| formula | case | theory | remark | result |
|---|---|---|---|---|
| pristine Pt(111) surface | etch step SF6(g) → 3 F (each on 1 Pt) + SF3 (near the surface, with no covalent bond to it), where the SF3 is held as a cation (SF6 breaking its S-F bond), 1.07 nm² slab cell | r2SCAN+rVV10 | its electronic state is in doubt | zero-point energy correction to the pre-reaction adsorption energy 0 eV; ZPVE correction to ΔE_rxn (product relative to separated reactants) -0.15 eV |
| (001)-oriented Si with an otherwise H-saturated 2×1 surface reconstruction | reaction Al(CH3)3(g) → Al(CH3)2* + CH3* (dissociative adsorption) at the two atoms of one dimer (bare Si and bare Si), A_cell = 2.36 nm² | r2SCAN+rVV10 | - | ZPE correction to E_ads (before reaction) 0.02 eV; zero-point correction to the reaction energy (from the separated reactants to the product) 0.08 eV |
| hydroxylated (0001) surface of α-Al2O3 with a bridging OH density of 15.3 nm⁻² | reaction O-H* + SiH2I2 → O-SiH2I* + HI (first ligand exchange), in-plane supercell area 1.37 nm² | r2SCAN+rVV10 | - | ΔZPE_ads before reaction 0.03 eV; zero-point correction to ΔE_rxn, from the separated reactants to the separated products -0.13 eV |
| hydroxylated monoclinic-phase ZrO2 (001), bridging OH site density 7.5 per nm² | reaction O-HfCl3* + H2O → O-HfCl2(OH)* + HCl (co-reactant's ligand exchange; following O-H* + HfCl4 → O-HfCl3* + HCl; the grafted Hf is bonded to two O and one OH of the surface), in-plane supercell area 1.07 nm² | r2SCAN+rVV10 | - | ΔZPE_ads before reaction 0.12 eV |
| low-cristobalite SiO2(101) with 4.9 single silanol groups per square nanometre | reaction O-HfCl3* + OH → O-HfCl2(OH)* + Cl (ligand's substitution by a radical; following O-H* + HfCl4 → O-HfCl3* + HCl; the grafted Hf is bonded to one O and one OH of the surface), in-plane supercell area 1.63 nm² | r2SCAN+rVV10 | an electron probably moves on adsorption; the surface has already gained unpaired spins | ΔZPE_ads before reaction 0.09 eV |
| clean GaAs(001) beta2(2x4) | reaction HCl(g) → Cl* + H* (dissociative adsorption) at the two atoms of one dimer (bare As and bare As), first-layer dimer, supercell area 2.55 nm² | r2SCAN+rVV10 | - | ΔZPE_ads before reaction 0.03 eV; ZPE(product) − ZPE(separated reactants) 0.04 eV |
| pristine (001) facet of anatase TiO2 | etch step CF4(g) → CF3 (on 1 O and 1 Ti) + F (on 1 Ti) (CF4 breaking its C-F bond), 1.28 nm² slab cell | r2SCAN+rVV10 | - | zero-point energy correction to the pre-reaction adsorption energy 0.02 eV; ZPVE correction to ΔE_rxn (product relative to separated reactants) 0.03 eV |
| bare monoclinic HfO2(001) | etch step *Hf + *OH + HBr(g) → *Hf-Br + H2O(g) (HBr turning OH into H2O; once the site has reacted with 1 HBr), 1.06 nm² cell | r2SCAN+rVV10 | the reference surface relaxed to a lower form; the surface is metastable, as it has a lower form | zero-point energy correction to the pre-reaction adsorption energy 0.05 eV; change in zero-point energy from the separated reactants to the separated products 0.05 eV |